Simulation summary

When BaMgAu in P4/nmm is calculated with DFT (r2SCAN), the ΔE$_{f}$ is -0.58 eV per atom.
We ran DFT (r2SCAN) on neutral V$_{\mathrm{Pt}}$ (next to 4 Au and 8 Pt) in intermetallic WPt$_{6}$Au in No. 123 (32-atom cell, chemical potentials of the pure elements) and found that its formation enthalpy is 1.02 eV.
When the (10$\bar{1}$0) face of magnesium iridium antimonide Mg$_{2}$Ir$_{3}$Sb in No. 164 (t$_{film}$ = 3.8 Å) is calculated with rev-vdW-DF2 (remark: doubtful: it includes the strain energy of another functional's geometry), the E$_{surf}$ is 1.75 J/m^2.
When the (100) face of barium gallium bismuth oxide Ba$_{7}$GaBi$_{2}$O$_{2}$ in No. 139 (t$_{film}$ = 7.9 Å) is calculated with DFT-PBEsol, the WF is 2.47 eV.